First-principles data

We ran DFT (PBE) on ordered YTa0.5Nb0.5O4 (No. 3) and found that its volume is 13 Å³ per atom. When the point defect Zn_Sb in lithium thioantimonite (No. 148) (1 of 4 replaced) is calculated with DFT (PBEsol), the net spin moment of the cell is 0.903 μB and the largest spin moment on one atom is 0.131 μB. We ran DFT (PBEsol) on the (010) surface of ordered Hf0.6Zr0.4N (No. 71) (9.0 Å thick film) and found that its density of states within about 0.2 eV of the Fermi level is 0.462 states/eV per atom. We ran DFT (PBEsol) on the (110) surface of CrFeCoZn (No. 216) (4.1 Å thick film) and found that its computed band gap is 0.0 eV. When bcc iron is calculated with TPSS, the density of states within about 0.4 eV of the Fermi level is 0.902 states/eV per atom, the spin polarisation near the Fermi level is 35.49 % and the largest spin moment on one atom is 2.136 μB. In experiments on it, the ordered moment is 2.2 μB (bcc, for Fe, 0 K, neutron diffraction). We ran PBE+D3 on a freestanding sheet of indium monotelluride (No. 160) (1-layer-thick film) (remark: doubtful) and found that its ionization energy is 5.4 eV. We ran DFT-LDA on a freestanding sheet of orthorhombic thallium iodide (2 monolayers) and found that its ionization energy is 5.4 eV. Measurements on TlI (Cmcm) find an ionisation energy of 5.6 eV (photoelectric emission). When the (100) surface of ordered Si0.5Sn0.5 (No. 40) (d_slab = 8.4 Å, hydrogen termination) is calculated with DFT (PBEsol) (remark: doubtful: the reference from which the result counts may be unsound), the surface energy relative to the bulk and H2 molecules is 0.156 J/m². When the point defect Cd_Sb in Ti4Sb3 (No. 220) (1 of 12 replaced) is calculated with DFT (PBEsol), the lattice constant a is 8.099 Å, the mean distance from the doped site to its 8 nearest neighbours is 2.863 Å and the change in volume per atom is -0.246 %. When a sheet of Sn3GeSe8 (P-3m1) (1 layer) is calculated with PBE+D3(BJ), the cleavage energy is 0.4 J/m². When ordered InAl0.5Ga0.5ZnO4 (No. 160) is calculated with DFT (PBE), the elastic constant C33 is 252.9 GPa, the elastic constant C44 is 61.49 GPa and the highest zone-centre vibration of the computed cell is 693.7 cm⁻¹. When a neutral Zn vacancy (site 3 of 3) in CdZn5 (P-6m2) (24-atom cell) is calculated with DFT-LDA, the density of states within about 0.4 eV of the Fermi level is 0.256 states/eV per atom. When ordered Hf0.25Ti0.75 (No. 47) is calculated with DFT (PBE), the formation energy is 0.1 eV per atom. When the point defect Si_i^{×} in Si13C3 (No. 6) (supercell of 32 atoms) is calculated with GFN1-xTB (tight binding), the density of states within about 0.4 eV of the Fermi level is 0.205 states/eV per atom. We ran DFT-LDA on the (100) surface of Cu2Sb-type manganese aluminum germanide (No. 129) (5.8 Å thick film) and found that its work function is 4.6 eV. When the (110) surface of PtPdAuIn (No. 25) (9.5 Å thick film) is calculated with PET-MAD-S 1.6 (machine-learned potential), the surface energy is 1.1 J/m².